| Crystal | Symmetry | Theory | Result |
|---|---|---|---|
| NiTaTe₂ | P3m1, #156 | r2SCAN+rVV10 | unsigned on-site spin magnetic moment (Ta, w/ SOC) 0.26 μB; total spin mag. moment incl. SO coupling 0.59 μB per formula unit |
| PuMnTlCl₆ | P3̄1c, #163 | r2SCAN+U | unsigned on-site spin magnetic moment (Mn, w/ SOC) 4.50 μB; unsigned on-site spin magnetic moment (Pu, w/ SOC) 4.56 μB |